DFT results

Calculations on Na4MnNp3N8 (P-1) with r2SCAN meta-GGA yield a VB effective density of states at 300 K of 6.1e+19 cm^-3, a separation of the two highest valence bands in the VBM spin channel of 0.53 eV and an energy separation between the spin-up and spin-down valence-band maxima of 0.79 eV. With r2SCAN meta-GGA, we obtain for NaPO3 (P-1) an electron m* (∥ a) of 0.50 m₀, an electron effective mass along a direction 11° from [01−1] of 0.54 m₀ and an electron effective mass along a direction 11° from [011] of 0.58 m₀. Calculations on Ba2CaUO6 (P21/c) with r2SCAN shifted to the HSE06 gap + SOC yield a refractive index n (λ → ∞) of 1.94, an optical permittivity ε_opt of 3.77, a n(589 nm) of 1.98, a birefringence Δn at long wavelengths of 0.016, a double refraction for 589 nm light of 0.017 and an Abbe number V_d of 36. Calculations on SrIrO4 (C2/c) with r2SCAN meta-GGA yield a B/G ratio of 2.52, a longitudinal speed of sound of 4.24 km s⁻¹, a sound velocity v_T (shear mode) of 2.16 km s⁻¹, a Debye velocity of 2.42 km s⁻¹, a Debye temperature θ_D of 292 K and a κ_min of 0.78 W m-1 K-1.